ordered Sr0.5Ca0.5Co2Ge2 (No. 65) / r2SCAN+rVV10 / DOS within ~0.2 eV of EF: 0.367 states/eV per atom
Ge4Si3C (No. 6) / GGA-PBEsol / DOS within ~0.2 eV of EF: 0.156 states/eV per atom
Cs2ZnF5 (No. 123), -1% biaxial strain in the (001) plane / HSE (remark: doubtful: the average over energy may be far from the value at the Fermi level itself, and can even change the other way) / DOS within ~0.2 eV of EF: 0.653 states/eV per atom
Ir2CuNiAl4 (C222) / PBEsol+SOC / DOS within ~0.2 eV of EF: 0.354 states/eV per atom
Pd5Pt (No. 65) / HSE / DOS within ~0.2 eV of EF: 1.207 states/eV per atom
Pb3Ge5 (R3m) / vdW-DF-C09 / DOS within ~0.2 eV of EF: 0.371 states/eV per atom
In3NPAs (No. 156), at 4 GPa / rMS-RPBEl / DOS within ~0.2 eV of EF: 0.108 states/eV per atom
AgCd2GaO4 (No. 121) / r²SCAN / DOS within ~0.2 eV of EF: 0.169 states/eV per atom
LaMg2Ag4 (No. 139) / HSE (remark: doubtful) / DOS within ~0.2 eV of EF: 0.474 states/eV per atom
Nb3C2 (No. 160), on the lattice of Zr3C2 / r²SCAN / DOS within ~0.2 eV of EF: 0.574 states/eV per atom / Drude plasma energy ħω_p averaged over directions: 3.973 eV / in-plane Drude plasma frequency: 4.232 eV / intraband plasma energy for polarisation parallel to the c axis: 3.397 eV / directionally averaged resistivity–mean free path product: 13.57 10⁻¹⁶ Ω m² / basal-plane ρλ: 12.31 10⁻¹⁶ Ω m²
NbVRuC (No. 164) / GGA-PBEsol / DOS within ~0.2 eV of EF: 0.734 states/eV per atom / Hill shear modulus: 78.52 GPa / VRH Young's modulus: 214.1 GPa / elastic constant C11: 407.4 GPa / elastic constant C12: 196.4 GPa / elastic constant C13: 166.1 GPa
Sb2Al3As5 (No. 119), at 3 GPa / r²SCAN / DOS within ~0.2 eV of EF: 0.153 states/eV per atom
CsCl-type LaIn (No. 221) / SCAN / DOS within ~0.2 eV of EF: 0.509 states/eV per atom / average Fermi velocity: 4.111 10⁵ m/s
TiTaAuC (R3m) / LDA / DOS within ~0.2 eV of EF: 0.380 states/eV per atom / average Fermi velocity: 2.408 10⁵ m/s
Mn2CoGa (F-43m), +2.4% biaxial strain in the (001) plane / HSE / DOS within ~0.2 eV of EF: 0.277 states/eV per atom / spin polarisation of the electronic states near the Fermi level: -11.62 % / highest spin moment of any atom: 4.207 μ_B / energy relative to the unstrained structure: -8.035 meV atom⁻¹ / mean in-plane stress σ∥ (positive = tensile): -0.236 GPa
TaPt2Ag (P4/mmm), on the lattice of HfPt2Ag / rev-vdW-DF2 / DOS within ~0.2 eV of EF: 0.672 states/eV per atom / average Fermi velocity: 3.948 10⁵ m/s
Pt2CuAl (No. 225) / HSE / DOS within ~0.2 eV of EF: 0.382 states/eV per atom / average Fermi velocity: 7.441 10⁵ m/s / relative energy vs. the I4/mmm polymorph: 57.36 meV atom⁻¹
Ba4CoCuAg2N2 (No. 139) / r²SCAN / DOS within ~0.2 eV of EF: 0.485 states/eV per atom
TiNi5Al4 (No. 123), on the lattice of ScNi5Al4 / vdW-DF3-opt2 / DOS within ~0.2 eV of EF: 0.681 states/eV per atom
Cu2AlSi (No. 225) / r2SCAN+rVV10 (remark: doubtful) / DOS within ~0.2 eV of EF: 0.453 states/eV per atom / average Fermi velocity: 9.448 10⁵ m/s
Ti3MgC (No. 221), on the lattice of Ti3AlC / HSE / DOS within ~0.2 eV of EF: 0.370 states/eV per atom
LaPt5Al2 (I4/mmm) / optB88-vdW / DOS within ~0.2 eV of EF: 0.307 states/eV per atom
Ti2Ge (No. 140), on the lattice of Hf2Ge / r²SCAN / DOS within ~0.2 eV of EF: 0.614 states/eV per atom
TaNbPd3 (No. 63) / AM05 / DOS within ~0.2 eV of EF: 0.688 states/eV per atom